Computed values

formula & space group & case & method & remark & result \\
\hline
Pd$_3$AuBi$_2$Sb$_6$ & R-3 & neutral V$_{Bi}$, 48-atom supercell, elemental reference states & HSE06 & doubtful: it includes the strain energy of another functional's geometry & E$_f$ 1.3 eV \\
La$_2$NiAu$_2$ & C2/m & - & PBEsol & - & volume per atom 23 A^3/atom \\